{"compound": "Mg-doped AlSb (F-43m, 2.7×10²⁰ cm⁻³, 1.56% of Al sites substituted)", "system": "periodic array of neutral dopants, at the undoped r2SCAN+rVV10 lattice, no spin-orbit coupling", "method": "r²SCAN", "remark": "not checked against measurements", "EF depth below EV (undoped host in the RBA, same hole density p) [eV]": 0.110, "DOS at the Fermi level in the rigid-band approximation (undoped host, same hole density) [per eV per cm³]": 3.7e+21}
{"compound": "V-doped SiGe (F-43m, 3.7×10²⁰ cm⁻³, 1.56% of Ge sites substituted)", "system": "ordered alloy, periodic array of neutral dopants, at the undoped r2SCAN lattice, no spin-orbit coupling", "method": "TASK on r2SCAN geometries", "remark": "not checked against measurements", "Fermi level position below the valence band maximum of the undoped host at the same hole concentration with a jellium background [eV]": 0.213}